Computed values

Formula	Symmetry	Method	Remark	Magnetic moment [Bohr magnetons per atom]
orthorhombic BeCsH3	Pnma	r2SCAN+rVV10	-	0.00
shandite-type Sn2Rh3S2	-	r²SCAN	the magnetic order is undecided	0.08
monoclinic BiSbTeSe2	P21/m	r2SCAN+rVV10	-	0.00
tetragonal zirconium nitride chloride (ZrNCl)	P4/nmm	r2SCAN+D4	-	0.00
trigonal Tc3Ta2Zr	P-3m1	r²SCAN	-	0.00
rhombohedral In2Mg2Li	R-3m	r2SCAN+rVV10	-	0.00
Na2O2	P63/mmc	r²SCAN	-	0.00
orthorhombic N4O9	Amm2	r2SCAN+D4	-	0.00
ReAl	Pm-3m	r²SCAN	-	0.00
trigonal Sn3GaBa2H	P3m1	r2SCAN+rVV10	-	0.00
BaAl6Ge2	P4/mmm	GGA-PBEsol	-	0.00
rhombohedral SnPbI2	R-3m	r2SCAN+rVV10	-	0.00
orthorhombic AuCuNa4As2	Pmma	r2SCAN+rVV10	-	0.00
tetragonal Pd2KSi2	I4/mmm	GGA-PBEsol	-	0.00
ScPO4·2H2O	P21/c	r²SCAN	-	0.00
tetragonal NbSiP	P4/nmm	r²SCAN	-	0.00
Hg2P2Se6	C2/m	vdW-DF3-opt2	-	0.00
tetragonal Zr2SiH	I4/mcm	GGA-PBEsol	-	0.00
monoclinic Pt2Sc5	C2/c	r²SCAN	-	0.00
rock-salt silver iodide	-	r²SCAN	-	0.00
α-molybdenum trioxide	Pnma	r2SCAN+D4	-	0.00
monoclinic TaLiS3	C2/m	r²SCAN	-	0.00
Na3Sb(AsF6)2F6	R-3	r²SCAN	-	0.00
triclinic Zr2HS3Br3	P1	r2SCAN+rVV10	-	0.00